formula & space group & theory & result \\
\hline
NbW4 & C2/m & DFT (PBE) & density of states N(E) averaged over approximately EF ± 0.2 eV 0.399 states/eV per atom \\
CuCo & Pm-3m & DFT (PBE) & magnetic moment 0.8 μB/atom \\
ordered Mg₀.₅Cd₀.₅S & P4/mmm & revPBE+D3(BJ) & ΔEf -1.2 eV per atom \\
V₂Ti₃Na₄O₁₂ & P-3 & DFT (r2SCAN) & magnetic moment 0.1 μB/atom \\